Calculated properties

When Na2AlSi3ON5 in P31 is calculated with r2SCAN, the theoretical VBM–CBM gap is 4.49 eV. We ran r2SCAN on ScTi3V4W4B8C4 in Pmm2 and found that its volume per atom is 10.1 Å^3/atom. We ran r2SCAN+rVV10 with HSE06 band edges on the rhombohedral AlF3 (01-12)/tetragonal HgCdTe2 (100) [zincblende (110)] interface and found that its valence band offset ΔEv (positive if lower in HgCdTe2) is -7.46 eV and its conduction band offset ΔEc (positive if lower in HgCdTe2) is 2.85 eV. When the α-GaF3 (10-14)/orthorhombic P2O5 (100) interface is calculated with r2SCAN+rVV10 with HSE06 band edges, the valence band offset ΔEv (positive if lower in P2O5) is -1.39 eV and the conduction band offset ΔEc (positive if lower in P2O5) is -1.24 eV. We ran r2SCAN+rVV10 with HSE06 band edges on the hexagonal BeO (0001)A/hexagonal WS2 (0001) interface and found that its valence band offset ΔEv (positive if lower in WS2) is -2.11 eV and its conduction band offset ΔEc (positive if lower in WS2) is 5.98 eV. When R-3m TlSbTe2(10-14) on F-43m InAs(110) is calculated with r2SCAN+rVV10, the ideal work of separation (W_sep) is 0.672 J/m2, the d_min (film–substrate) is 2.79 Å and the interface dipole barrier is -0.513 eV. When the orthorhombic BaCl2 (100)/cubic CdTe (100) interface is calculated with r2SCAN+rVV10 with HSE06 band edges, the valence band offset ΔEv (positive if lower in CdTe) is -3.01 eV and the conduction band offset ΔEc (positive if lower in CdTe) is 1.95 eV. When the SiO2 (001) (P41212)/tetragonal Ba2OTe (001) interface, lattice match 2 is calculated with r2SCAN+rVV10 with HSE06 band edges, the valence band offset ΔEv (positive if lower in Ba2OTe) is -3.40 eV and the conduction band offset ΔEc (positive if lower in Ba2OTe) is 1.74 eV. When WC in contact with InP (110) is calculated with r2SCAN, the interfacial energy per unit area (γ_int) is 2.41 J/m2. We ran r2SCAN+rVV10 on cubic BaO (100) covered by cubic SrTiO3 (100) and found that its ideal work of separation (W_sep) is 2.95 J/m2, its d_min (film–substrate) is 1.98 Å and its interface dipole barrier is 2.92 eV. When CsZr2N3 in I4/mmm is calculated with r2SCAN, the crystal density is 5.98 g/cm³ and the energy of cohesion is 5.81 eV atom⁻¹. When cubic RuAl (110) covered by face-centered cubic Au (111) is calculated with r2SCAN+rVV10, the ideal work of separation (W_sep) is 3.16 J/m2, the d_min (film–substrate) is 2.53 Å and the Φ(Au) − Φ(RuAl) is 0.308 eV. We ran r2SCAN+rVV10 with HSE06 band edges on Pm-3m BaSnO3(110) on Pna21 BiInO3(010), fit 2 and found that its valence band offset ΔEv (positive if lower in BiInO3) is -0.864 eV and its conduction band offset ΔEc (positive if lower in BiInO3) is -2.12 eV. We ran r2SCAN on a-HfO2 covered by Pd (remark: a learned potential made the glass; this method failed a lab check: effective work function on HfO₂) and found that its eWF is 4.94 eV. When rhombohedral Ga7Te10 (01-12) covered by face-centered cubic Au (111) is calculated with r2SCAN+rVV10 (remark: this method failed a lab check: work of separation), the ideal work of separation (W_sep) is 1.04 J/m2. When trigonal GeO2 (10-10) covered by trigonal AlPO4 (10-10) is calculated with r2SCAN+rVV10, the d_min (film–substrate) is 1.69 Å. We ran r2SCAN+rVV10 with HSE06 band edges on the cubic Bi2Sn2O7 (110)/monoclinic Ba2TiO4 (10-1) interface and found that its valence band offset ΔEv (positive if lower in Ba2TiO4) is -0.482 eV and its conduction band offset ΔEc (positive if lower in Ba2TiO4) is -2.74 eV. We ran r2SCAN+rVV10 on tetragonal Cu2HgSiTe4 (001) covered by cubic CsF (100) and found that its ideal work of separation (W_sep) is 0.362 J/m2, its d_min (film–substrate) is 2.06 Å and its interface dipole barrier is -1.72 eV. We ran r2SCAN+rVV10 on P4/nmm BiOBr(001) on P4/nmm LaSF(001), fit 3 and found that its ideal work of separation (W_sep) is 0.217 J/m2, its d_min (film–substrate) is 3.47 Å and its interface dipole barrier is -0.186 eV. We ran r2SCAN on Ti2PtBe2 in P4/mbm and found that its crystal density is 8.11 g/cm³, its decomposition energy (negative if stable) is -26 meV atom⁻¹, its energy of cohesion is 5.17 eV atom⁻¹ and its DOS at EF is 0.53 per eV per atom. When P-3m1 SrMg2Bi2(0001) on P-3m1 BaMg2Bi2(0001), fit 2 is calculated with r2SCAN+rVV10 with HSE06 band edges, the valence band offset ΔEv (positive if lower in BaMg2Bi2) is 0.0145 eV and the conduction band offset ΔEc (positive if lower in BaMg2Bi2) is 0.00883 eV. When P42/mnm IrO2(101) on C2/m Al2O3(100) is calculated with r2SCAN+rVV10 with HSE06 band edges (remark: this method failed a lab check: a barrier's change between two metals on one substrate), the Schottky barrier Φn is 3.46 eV and the Schottky barrier Φp is 3.18 eV. When the tetragonal GeO2 (100)/cubic Si (100) interface, lattice match 2 is calculated with r2SCAN+rVV10 with HSE06 band edges, the valence band offset ΔEv (positive if lower in Si) is -3.41 eV and the conduction band offset ΔEc (positive if lower in Si) is -0.779 eV. When Al2CO (aluminum monoxycarbide) in Pna21 is calculated with r2SCAN+rVV10, the B0 is 167 GPa.